First-principles data

Compound	System	experiment	Method	Remark	Calculated band-gap energy [eV]
epsilon-FeSi	uniaxial strain ε = +1.6% along [001]	unstrained FeSi (B20, P213): band gap 0.05 eV (at low temperature, approximate)	hybrid DFT (HSE06)	doubtful: the step to a band edge, which was taken from another method's bands, may not hold here	1.42